DFT results

optB86b-vdW gives MnCoPtNi (space group Pmmm) a density of states within about 0.2 eV of the Fermi energy of 1.167 states/eV per atom, an average band velocity magnitude at EF of 2.599 10⁵ m/s, a spin polarization P close to the Fermi level of 31.11 % and a highest spin moment of any atom of 2.896 Bohr magnetons.